DFT results

barium metaniobate [R3m]; DFT (r2SCAN); hydrostatic piezoelectric strain constant: 15.4 pC/N; lowest principal piezoelectric d coefficient (E ∥ polar axis): -4.6 pC/N; maximum shear piezoelectric coefficient: 33.8 pC/N; highest piezoelectric coupling k² for thickness-shear vibration: 9.6 %
zirconium oxysulfate [I-4m2]; DFT (r2SCAN); hydrostatic piezoelectric strain constant: 0.0 pC/N; maximum shear piezoelectric coefficient: 18.8 pC/N; highest piezoelectric coupling k² for thickness-shear vibration: 6.0 %